Relaxed structures from a DFT study of NO adsorbed on Hf/N-terminated HfN(100)

They can include metastable forms and reference structures, such as a clean host or a free molecule. Learned potentials proposed many of the starting structures, and made any amorphous part.

A slab (Hf40N41O), relaxed in rev-vdW-DF2 with the first 40 atoms held:
82
Lattice="10.1277 0 0 0 10.1277 0 0 0 22.5" pbc="T T F"
N 0.01 0 6
Hf 5.074 0 6
N 3.048 1.013 6
Hf 8.112 1.013 6
Hf 1.023 2.026 6
N 6.087 2.026 6
Hf 4.061 3.038 6
N 9.125 3.038 6
N 2.035 4.051 6
Hf 7.099 4.051 6
Hf 0.01 5.064 6
N 5.074 5.064 6
Hf 3.048 6.077 6
N 8.112 6.077 6
N 1.023 7.089 6
Hf 6.087 7.089 6
N 4.061 8.102 6
Hf 9.125 8.102 6
Hf 2.035 9.115 6
N 7.099 9.115 6
Hf 0.01 0 8.265
N 5.074 0 8.265
Hf 3.048 1.013 8.265
N 8.112 1.013 8.265
N 1.023 2.026 8.265
Hf 6.087 2.026 8.265
N 4.061 3.038 8.265
Hf 9.125 3.038 8.265
Hf 2.035 4.051 8.265
N 7.099 4.051 8.265
N 0.01 5.064 8.265
Hf 5.074 5.064 8.265
N 3.048 6.077 8.265
Hf 8.112 6.077 8.265
Hf 1.023 7.089 8.265
N 6.087 7.089 8.265
Hf 4.061 8.102 8.265
N 9.125 8.102 8.265
N 2.035 9.115 8.265
Hf 7.099 9.115 8.265
Hf 5.057 0.015 10.53
Hf 8.142 0.993 10.53
Hf 1.037 1.981 10.512
Hf 4.047 3.011 10.523
Hf 7.081 4.056 10.524
Hf 0 5.061 10.509
N 5.058 5.056 10.55
Hf 3.054 6.077 10.514
N 8.127 6.088 10.546
Hf 6.104 7.092 10.534
Hf 9.146 8.135 10.526
Hf 2.024 9.157 10.513
N 0.011 0.001 10.599
N 3.054 1.011 10.608
N 6.096 2.025 10.577
N 9.12 3.037 10.562
N 2.033 4.045 10.569
N 1.025 7.091 10.562
N 4.063 8.104 10.569
N 7.097 9.117 10.579
Hf 6.073 2.04 12.718
N 0.947 2.13 12.685
Hf 9.104 3.059 12.7
Hf 2.035 4.065 12.703
Hf 5.089 5.079 12.701
Hf 8.093 6.066 12.698
Hf 1.015 7.071 12.699
Hf 4.081 8.078 12.707
N 2.043 8.985 12.689
Hf 7.127 9.108 12.723
N 8.13 1.008 12.829
N 4.06 3.043 12.823
N 0.009 5.062 12.837
N 3.047 6.074 12.839
N 9.15 8.126 12.828
N 5.094 10.122 12.826
N 7.09 4.046 12.862
N 6.099 7.105 12.871
Hf 2.976 0.987 13
Hf 0.138 0.043 13.063
N 1.892 0.629 14.596
O 0.67 0.232 15.048

A slab (Hf40N41O), relaxed in rev-vdW-DF2 with the first 40 atoms held:
82
Lattice="10.1277 0 0 0 10.1277 0 0 0 22.5" pbc="T T F"
N 0.01 0 6
Hf 5.074 0 6
N 3.048 1.013 6
Hf 8.112 1.013 6
Hf 1.023 2.026 6
N 6.087 2.026 6
Hf 4.061 3.038 6
N 9.125 3.038 6
N 2.035 4.051 6
Hf 7.099 4.051 6
Hf 0.01 5.064 6
N 5.074 5.064 6
Hf 3.048 6.077 6
N 8.112 6.077 6
N 1.023 7.089 6
Hf 6.087 7.089 6
N 4.061 8.102 6
Hf 9.125 8.102 6
Hf 2.035 9.115 6
N 7.099 9.115 6
Hf 0.01 0 8.265
N 5.074 0 8.265
Hf 3.048 1.013 8.265
N 8.112 1.013 8.265
N 1.023 2.026 8.265
Hf 6.087 2.026 8.265
N 4.061 3.038 8.265
Hf 9.125 3.038 8.265
Hf 2.035 4.051 8.265
N 7.099 4.051 8.265
N 0.01 5.064 8.265
Hf 5.074 5.064 8.265
N 3.048 6.077 8.265
Hf 8.112 6.077 8.265
Hf 1.023 7.089 8.265
N 6.087 7.089 8.265
Hf 4.061 8.102 8.265
N 9.125 8.102 8.265
N 2.035 9.115 8.265
Hf 7.099 9.115 8.265
N -0.001 0.015 10.546
Hf 5.093 0.029 10.53
Hf 8.079 1.033 10.526
Hf 1.026 2.015 10.509
Hf 4.106 3.052 10.512
Hf 7.058 4.04 10.513
Hf 0.01 5.07 10.513
Hf 3.076 6.062 10.523
N 1.03 7.073 10.55
Hf 6.072 7.072 10.53
Hf 9.122 8.12 10.534
Hf 2.031 9.096 10.524
N 3.05 1.008 10.562
N 6.086 2.027 10.599
N 9.124 3.04 10.562
N 2.041 4.049 10.569
N 5.075 5.069 10.608
N 8.11 6.079 10.569
N 4.061 8.111 10.577
N 7.097 9.113 10.58
Hf 3.028 0.992 12.7
N 3.956 2.962 12.686
Hf 9.143 3.031 12.699
Hf 2.022 4.051 12.703
N 7.23 4.059 12.688
Hf 8.137 6.097 12.707
Hf 1.008 7.105 12.701
Hf 4.046 8.088 12.718
Hf 7.106 9.143 12.723
Hf 0.021 10.108 12.698
N 5.078 0.018 12.829
N 8.088 1.038 12.828
N 1.024 2.024 12.837
N 0.013 5.063 12.839
N 3.044 6.075 12.822
N 6.092 7.109 12.825
N 9.109 8.114 12.872
N 2.041 9.106 12.862
Hf 5.101 4.99 13
Hf 6.044 2.153 13.063
N 5.46 3.906 14.595
O 5.86 2.686 15.049
